Simulation summary

We ran HSE03 on tetragonal ordered CdS0.8Se0.2 (I4/m) and found that its strong-absorption edge at α = 10 × 10⁴ cm⁻¹ is 3.012 eV, its R at 589 nm is 25.88 %, its refractive index n (λ = 589 nm) is 3.071, its 589 nm extinction coefficient is 0.007, its refractive index n (λ = 193 nm) is 1.607 and its 193 nm extinction coefficient is 1.974.